Computed values

orthorhombic (Pca2_1) Hf0.5Zr0.5O2(001) ferroelectric capacitor with W(110) electrodes at zero bias, 8 cation planes thick, ordered alloy, bcc W strained to fit the film, abrupt single-domain model, polarization counted from cubic fluorite, with 1/2 O removed and 1/2 F added for each outermost cation at its top interface, at the top electrode; PBEsol with a finer k-mesh on r2SCAN+rVV10 geometries (remark: the same calculation in r2SCAN+rVV10 missed its lab check; includes any change in the interface's bonding); change in electron Schottky barrier height on polarization reversal (P away from minus toward the electrode) -0.30 eV
a-InGaZnO4, Zn atom (bonded to 4 O; 3.78 Å from the defect) at interstitial H (charge -1; as a hydroxyl; nearest metals Ga at 2.4 Å, In at 2.6 Å, Ga at 2.7 Å, Zn at 2.8 Å and In at 3.3 Å); r2SCAN (remark: not checked against measurements; a learned potential made the glass; it may ionize in a larger cell; metals trap two of the electrons, and in HSE06 such forms are almost never as stable as charge +1; without the cell's charged background, about 0.2 eV higher per unit of positive charge; with the core hole its sign may differ); initial-state ΔBE(Zn 1s) vs. the Zn mean in the defect-free film 0.12 eV; Zn 1s BE shift (initial state only, same atom, defective minus pristine) -0.15 eV
amorphous HfO2 surface with an OH density of 6.7 nm⁻², reaction O-H* + HfCpCl3 → O-HfCl3* + CpH (HfCpCl3 = trichloro(cyclopentadienyl)hafnium) at a full inhibitor layer of bis(dimethylamino)dimethylsilane (bound by SiMe2(NMe2)2 + H* → SiC4H12N* + C2H7N; 1.7 per nm²), less one molecule per cell,, in-plane cell area 1.19 nm², pressure of the gas 10 Pa; transition-state theory on HSE06-D3(BJ)//r2SCAN+rVV10 (remark: not checked against measurements; a higher saddle may lie on the way; an unconfirmed saddle; one patch of a glass that a learned potential made; other bonds change too; with estimated vibrations); Arrhenius Ea of the reaction from the adsorbed state at 250 °C 0.56 eV; log10 of the rate constant from the adsorbed state in s⁻¹ at 250 °C 7.7; log10 γ (γ = reaction probability per collision) at 250 °C 0.0
a free-standing (001) film of 6 cation layers cut from monoclinic (P21/c) ZrO2, with 2 HCl taken up on each face per 27 Å² cell; r2SCAN on r2SCAN+rVV10 geometries (remark: not checked against measurements; sensitive to the arrangement of H); size of the vacuum-level shift from one face to the other 0.01 eV
La,Ta-codoped polar orthorhombic Hf0.5Zr0.5O2 (Pca2₁) with 12.5% La and 12.5% Ta on the cation sites, cell and ions relaxed to zero stress, single Hf12Zr12La4Ta4O64 SQS cell; r2SCAN+rVV10 (remark: the polar phase is strongly distorted); effective coordination number of tantalum 5.5; average bond distance of Ta to its bonded neighbors 1.979 Å; effective coordination number of oxygen 3.0; average bond distance of O to its bonded neighbors 2.119 Å
amorphous Si-O-C network in which 9% of the atoms are C and none are H (model stoichiometry Si42C10O64), one Ar atom, bottleneck of one cell, ring = 9 Si + 9 O, d(bottleneck center–nearest atom) = 2.46 Å in the unperturbed host, guest–host d_min = 2.61 Å for Ar···O; r2SCAN on r2SCAN+rVV10 geometries (remark: not checked against measurements; the glass is a bond-switching model); permeation energy barrier ΔE_perm (top of the easiest pathway through the glass, with the free gas as zero) 0.74 eV; overall diffusion barrier along the optimal minimum-energy path (MEP) through the glass, referenced to the lowest-energy site 0.83 eV
amorphous In-Ga-Zn-O (In:Ga:Zn = 3:1:2), Zn atom (bonded to 5 O at 1.88 to 2.45 Å), defect-free, melt-quenched sample 4; HSE06 on r2SCAN geometries (remark: such values missed their lab check; a learned potential made the glass); QCC C_Q for Zn-67 -23.5 MHz
(2×1)-reconstructed Si(100) carrying one Cl on every dimer atom, etch step (*Si)2(*SiCl)Si• + C2F6(g) → (*Si)2(*SiCl)SiF + CF3(CF2)(g) (the dangling bond taking F from C2F6), surface unit cell of 1.18 nm²; HSE06-D3(BJ)//r2SCAN+rVV10 (remark: not checked against measurements); binding energy of the reactant on the surface before reaction (negative if bound) -0.19 eV; reaction energy at infinite separation of both reactants and products -0.30 eV; reaction energy to the adsorbed products, referenced to the separated reactants, excluding desorption -0.49 eV; desorption energy (E_des) of the gas-phase product 0.20 eV
solid Mo(C5H12N2S)(CO)5 (C5H12N2S has SMILES CN(C)C(=S)N(C)C), molecular crystal, space group P21/c, 4 formula units per primitive cell; rev-vdW-DF2; ρ 1.738 g/cm3; unit-cell length along the unique axis 10.623 Å; frequency of the lowest optical mode at the Γ point 22 cm^-1
the gas-phase dissociation HSCH2CH2SH → HSCH2CH2S + H, parent molecule: 1,2-ethanedithiol; r2SCAN-D4//ωB97X-D3(BJ) (remark: not checked against measurements); bond cleavage energy at 0 K 3.56 eV
bond scission in adsorbed C2H6 to give 2 CH3* on Cu(111); RPBE//rev-vdW-DF2; apparent activation barrier, referenced to the gas-phase reactant 3.32 eV
cubic ruthenium aluminide (space group Pm-3m), unsupported 1.04-nm-thick nanosheet with (100) faces, made, 7-atomic-layer slab, Al termination on both surfaces, 300 K, current ∥ [010]; RPBE on rescaled r2SCAN geometries (remark: not checked against measurements); ballistic conductance per unit width at E − EF = -0.2 eV 14.5 G₀/nm; ballistic conductance per unit width at E − EF = -0.1 eV 12.9 G₀/nm; ballistic conductance per unit width at E − EF = +0.1 eV 8.96 G₀/nm; ballistic conductance per unit width at E − EF = +0.2 eV 8.40 G₀/nm
an isolated pair of neutral V and Ba atoms, lowest electronic state found, the interaction energy over the bare nuclei's repulsion; scalar-relativistic r2SCAN (remark: not checked against measurements; r2SCAN's free V atom has a configuration that isn't the lowest in CCSD(T)); screening function at r = 1 Å 0.00894; screening function at r = 1.1 Å 0.00637; screening function at r = 1.2 Å 0.00462; screening function at r = 1.3 Å 0.00331; screening function at r = 1.4 Å 0.00234; screening function at r = 1.5 Å 0.00164
solid NbOCl3, chain structure, space group P-421m, 4 formula units per primitive cell; r2SCAN+rVV10//rev-vdW-DF2 (remark: the same calculation in rev-vdW-DF2 missed its lab check on differences between like compounds; melting and decomposition are ignored; the crystal's vibrations may need more k-points); common logarithm of the equilibrium vapor pressure in Pa at 25 °C -6.8; common logarithm of the equilibrium vapor pressure in Pa at 125 °C -1.2; common logarithm of the equilibrium vapor pressure in Pa at 175 °C 0.6; common logarithm of the equilibrium vapor pressure in Pa at 225 °C 2.1; sublimation temperature at 1 Torr vapor pressure 500 K
Rh(EtCp) adsorbed on Rh(111); rev-vdW-DF2 (remark: this method missed its lab check); E_form (ref. Rh(s), CH4(g), H2(g)) 5.96 eV
model SiOCH: methylated a-SiO2, 2.8 Si-CH3 nm⁻², 1.4 OH nm⁻², reaction O-H* + RuCpEt(CO)2 → O-Ru(C5H5)(CO)2* + C2H6 (RuCpEt(CO)2 = dicarbonyl(cyclopentadienyl)(ethyl)ruthenium) at a full inhibitor layer of (dimethylamino)trimethylsilane (bound by SiMe3(NMe2) + H* → SiC3H9* + C2H7N; 0.7 per nm²), 1.45 nm² surface unit cell; optB88-vdW//r2SCAN+rVV10 (remark: not checked against measurements; one patch of a glass that a learned potential made; the slab may have a lower form); reaction energy from the separated reactants to the adsorbed products -0.17 eV; reaction energy including product desorption, relative to the separated reactants 0.20 eV